- MgScNiCu (F-43m): PET-OMat-S (machine-learned potential) polycrystalline shear modulus in the Voigt-Reuss-Hill approximation 35.15 GPa, polycrystalline Young's modulus (Hill) 93.36 GPa, elastic tensor component C11 119.4 GPa, elastic tensor component C12 75.91 GPa, elastic tensor component C44 48.50 GPa, Hill-averaged Poisson ratio 0.328
- orthorhombic CuPtLa2Mg4 (Amm2, no. 38): PET-OMAD-S (machine-learned potential) polycrystalline shear modulus in the Voigt-Reuss-Hill approximation 22.65 GPa, polycrystalline Young's modulus (Hill) 59.58 GPa, Hill-averaged Poisson ratio 0.315, polycrystalline longitudinal sound velocity 3.820 km s⁻¹, isotropic aggregate VS 1.983 km s⁻¹, Debye temperature (elastic) 232.9 K
- tetragonal PdPt2Ni2Co (I-4m2, no. 119): EAM (force field) polycrystalline shear modulus in the Voigt-Reuss-Hill approximation 58.80 GPa, polycrystalline Young's modulus (Hill) 161.6 GPa, frequency of the highest optical mode at Γ in the computed cell 260.5 cm-1, Hill-averaged Poisson ratio 0.374, polycrystalline longitudinal sound velocity 4.474 km s⁻¹, isotropic aggregate VS 2.006 km s⁻¹
- Ta6Ru7 (R-3m): PET-MAD-S 1.6 (machine-learned potential) polycrystalline shear modulus in the Voigt-Reuss-Hill approximation 83.28 GPa, polycrystalline Young's modulus (Hill) 225.4 GPa, elastic tensor component C11 391.7 GPa, elastic tensor component C12 178.1 GPa, elastic tensor component C13 184.8 GPa, elastic tensor component C33 424.3 GPa
- triclinic Rh3CoSb8 (P1, no. 1): PET-OMat-S (machine-learned potential) polycrystalline shear modulus in the Voigt-Reuss-Hill approximation 52.81 GPa, polycrystalline Young's modulus (Hill) 135.1 GPa, frequency of the highest optical mode at Γ in the computed cell 233.6 cm-1, E_mix (ref. RhSb2 and CoSb2, both P21/c) 4.295 meV/atom, Hill-averaged Poisson ratio 0.279, polycrystalline longitudinal sound velocity 4.518 km s⁻¹
- Pt4PdAu (P4/mmm): PET-MAD-S 1.6 (machine-learned potential) polycrystalline shear modulus in the Voigt-Reuss-Hill approximation 36.18 GPa, polycrystalline Young's modulus (Hill) 102.1 GPa, elastic tensor component C11 254.4 GPa, elastic tensor component C12 154.7 GPa, elastic tensor component C13 170.8 GPa, elastic tensor component C33 220.8 GPa
- triclinic ordered In0.5Al0.5Se (P-1, no. 2): PET-MAD-S 1.6 (machine-learned potential) polycrystalline shear modulus in the Voigt-Reuss-Hill approximation 10.03 GPa, polycrystalline Young's modulus (Hill) 25.37 GPa, Hill-averaged Poisson ratio 0.264, polycrystalline longitudinal sound velocity 2.654 km s⁻¹, isotropic aggregate VS 1.502 km s⁻¹, Debye temperature (elastic) 163.8 K
- hexagonal InNb4C2Se (P-6m2, no. 187): PET-OMAD-S (machine-learned potential) polycrystalline shear modulus in the Voigt-Reuss-Hill approximation 86.97 GPa, polycrystalline Young's modulus (Hill) 220.7 GPa, elastic tensor component C11 264.6 GPa, elastic tensor component C12 83.76 GPa, elastic tensor component C13 121.2 GPa, elastic tensor component C33 251.8 GPa
- CdHgSeTe (Pmc21): GGA-PBEsol polycrystalline shear modulus in the Voigt-Reuss-Hill approximation 13.56 GPa, polycrystalline Young's modulus (Hill) 37.00 GPa, Hill-averaged Poisson ratio 0.365
- monoclinic ordered In0.5Ga0.5Te0.5S0.5 (Pm, no. 6): PET-OMAD-S+D3(BJ) (machine-learned potential) polycrystalline shear modulus in the Voigt-Reuss-Hill approximation 17.70 GPa, polycrystalline Young's modulus (Hill) 45.56 GPa, frequency of the highest optical mode at Γ in the computed cell 286.7 cm-1, E_mix (ref. Ga2TeS and In2TeS, both R3m) 7.779 meV/atom, Hill-averaged Poisson ratio 0.287
- KMgSbBr6 (P312): HSE polycrystalline shear modulus in the Voigt-Reuss-Hill approximation 5.58 GPa, polycrystalline Young's modulus (Hill) 14.66 GPa, elastic tensor component C11 29.31 GPa, elastic tensor component C12 15.32 GPa, elastic tensor component C13 8.34 GPa, elastic tensor component C33 12.06 GPa
- tetragonal GeS2 (I-42d): r²SCAN polycrystalline shear modulus in the Voigt-Reuss-Hill approximation 16.50 GPa, polycrystalline Young's modulus (Hill) 40.38 GPa, elastic tensor component C11 46.02 GPa, elastic tensor component C12 -0.70 GPa, elastic tensor component C13 25.15 GPa, elastic tensor component C33 46.11 GPa; vs measured: GeS2 (amorphous): shear modulus = 6.06 GPa (glass, listed for glass transition range), Young's modulus = 20 GPa
- tetragonal InZn3Sr2Ge4 (P-4m2, no. 115): PET-OMat-S (machine-learned potential) polycrystalline shear modulus in the Voigt-Reuss-Hill approximation 19.82 GPa, polycrystalline Young's modulus (Hill) 52.51 GPa, elastic tensor component C11 63.96 GPa, elastic tensor component C12 46.62 GPa, elastic tensor component C13 35.74 GPa, elastic tensor component C33 86.49 GPa
- tetragonal SnFe13Ge2 (P4/mmm, no. 123): PET-OMat-S (machine-learned potential) polycrystalline shear modulus in the Voigt-Reuss-Hill approximation 54.86 GPa, polycrystalline Young's modulus (Hill) 143.7 GPa, frequency of the highest optical mode at Γ in the computed cell 300.2 cm-1, E_mix (ref. Fe13Ge3 and Fe13Sn3, both Pm-3m) 9.805 meV/atom, Hill-averaged Poisson ratio 0.309
- Pd7Ag6 (R-3m): PET-MAD-S 1.6 (machine-learned potential) polycrystalline shear modulus in the Voigt-Reuss-Hill approximation 30.21 GPa, polycrystalline Young's modulus (Hill) 83.79 GPa, elastic tensor component C11 186.7 GPa, elastic tensor component C12 101.3 GPa, elastic tensor component C13 82.72 GPa, elastic tensor component C33 201.6 GPa
- BaVRuO6 (P312): CHGNet 0.3.0 (machine-learned potential) (remark: not the ground state) polycrystalline shear modulus in the Voigt-Reuss-Hill approximation 24.20 GPa, polycrystalline Young's modulus (Hill) 65.21 GPa, elastic tensor component C11 134.2 GPa, elastic tensor component C12 75.38 GPa, elastic tensor component C13 47.55 GPa, elastic tensor component C33 75.20 GPa
- Ti2NbGe (P21/m): PET-MAD-S 1.6 (machine-learned potential) polycrystalline shear modulus in the Voigt-Reuss-Hill approximation 47.83 GPa, polycrystalline Young's modulus (Hill) 128.4 GPa, frequency of the highest optical mode at Γ in the computed cell 288.2 cm-1, E_mix (ref. Ti3Ge and Nb3Ge, both Cmcm) 6.832 meV/atom, Hill-averaged Poisson ratio 0.342, polycrystalline longitudinal sound velocity 5.473 km s⁻¹
- trigonal Sn2SrSe3 (P-3m1, no. 164): GGA-PBEsol polycrystalline shear modulus in the Voigt-Reuss-Hill approximation 28.83 GPa, polycrystalline Young's modulus (Hill) 72.99 GPa, elastic tensor component C11 87.13 GPa, elastic tensor component C12 26.34 GPa, elastic tensor component C13 40.84 GPa
- Ga4AlP4Sb (Cm): SevenNet-l3i5 (machine-learned potential) polycrystalline shear modulus in the Voigt-Reuss-Hill approximation 35.88 GPa, polycrystalline Young's modulus (Hill) 91.40 GPa, Hill-averaged Poisson ratio 0.274, Vickers hardness (empirical model) 5.418 GPa, polycrystalline longitudinal sound velocity 5.304 km s⁻¹, isotropic aggregate VS 2.961 km s⁻¹
- tetragonal Cu4Ni5 (I4/mmm, no. 139): MACE-MPA-0 (machine-learned potential) polycrystalline shear modulus in the Voigt-Reuss-Hill approximation 68.86 GPa, polycrystalline Young's modulus (Hill) 180.9 GPa, elastic tensor component C11 281.1 GPa, elastic tensor component C12 68.47 GPa, elastic tensor component C13 138.7 GPa, elastic tensor component C33 202.6 GPa
- orthorhombic ordered ScP0.2As0.8 (Immm, no. 71): PET-OMat-S (machine-learned potential) polycrystalline shear modulus in the Voigt-Reuss-Hill approximation 52.33 GPa, polycrystalline Young's modulus (Hill) 130.1 GPa, frequency of the highest optical mode at Γ in the computed cell 300.2 cm-1, Hill-averaged Poisson ratio 0.243, polycrystalline longitudinal sound velocity 5.823 km s⁻¹, isotropic aggregate VS 3.394 km s⁻¹
- orthorhombic TaSr2RbO5 (Immm, no. 71): SevenNet-0 (machine-learned potential) polycrystalline shear modulus in the Voigt-Reuss-Hill approximation 46.94 GPa, polycrystalline Young's modulus (Hill) 120.1 GPa, Hill-averaged Poisson ratio 0.279, polycrystalline longitudinal sound velocity 5.124 km s⁻¹, isotropic aggregate VS 2.838 km s⁻¹, Debye temperature (elastic) 369.6 K
- Co3GaIn3 (R-3m): SevenNet-l3i5 (machine-learned potential) polycrystalline shear modulus in the Voigt-Reuss-Hill approximation 34.80 GPa, polycrystalline Young's modulus (Hill) 95.09 GPa, elastic tensor component C11 173.2 GPa, elastic tensor component C12 90.33 GPa, elastic tensor component C13 95.75 GPa, elastic tensor component C33 157.2 GPa
- NaRhSe2 (R-3m): PET-OMat-S (machine-learned potential) polycrystalline shear modulus in the Voigt-Reuss-Hill approximation 25.67 GPa, polycrystalline Young's modulus (Hill) 66.34 GPa, elastic tensor component C11 118.1 GPa, elastic tensor component C12 36.06 GPa, elastic tensor component C13 34.58 GPa, elastic tensor component C33 59.18 GPa